Calculated properties

compound & case & method & remark & result \\
\hline
isolated slab with 8 metal-atom layers built from bulk P42/nmc Hf0.5Zr0.5O2 in the (100) orientation & indexed on a 3.6 × 3.6 × 5.2 Å cell, Hf and Zr in alternate planes, with 3 × (O replaced by 2 F) on each face per 37 Å² cell & r²SCAN+rVV10 & not checked against measurements; it may have no barrier to the lower form; only metastable & interplanar spacing of cation planes 7 and 8, indexed from the surface with the higher vacuum energy level 1.707 Å \\
a free-standing (011) film of 16 cation layers cut from polar orthorhombic (Pca21) ZrO2 & polar axis c, bare, faces named by its polarization as cut & r²SCAN+rVV10 & not checked against measurements; the film left that phase as it relaxed, and what it became depends on the search & cation sublattice layer spacing L7–L8 (L1 at the positive face of the polarization P) 1.419 Å; cation sublattice layer spacing L8–L9 (L1 at the positive face of the polarization P) 2.247 Å; cation sublattice layer spacing L9–L10 (L1 at the positive face of the polarization P) 1.417 Å; cation sublattice layer spacing L10–L11 (L1 at the positive face of the polarization P) 2.275 Å; cation sublattice layer spacing L11–L12 (L1 at the positive face of the polarization P) 1.385 Å; cation sublattice layer spacing L12–L13 (L1 at the positive face of the polarization P) 2.340 Å \\
free-standing HfO2 slab (parent phase: monoclinic P21/c, orientation: (-101), cation layers: 8) & with 3 NH3 taken up on each face per 35 Å² cell & r²SCAN+rVV10 & not checked against measurements; some molecules are loosely bound and turn easily; sensitive to the arrangement of H & interplanar spacing of cation planes 7 and 8, indexed from the surface with the higher vacuum energy level 1.922 Å \\